Computed values

HSE06 (partly with r2SCAN force constants) + T-matrix and Boltzmann transport run on 4H-SiC (P63mc), Ca on C's site, 4H polytype, hexagonal (h) C site, charge +3, 1 unpaired electron, Ca relaxed off the site, no free-carrier scattering, 1e20 defects/cm³, averaged over directions (remark: the same calculation in r2SCAN missed its lab check on dopants that give free carriers; the defect's scattering is probably a little low; leaves out scattering by the defect's spin or reorientation; may not be converged in the phonon mesh; rough, as its electronic state depends on the k-points) finished: reduction in lattice thermal conductivity at 300 K = 74 %, Δ(1/κ) at 300 K = 6.0 m K/kW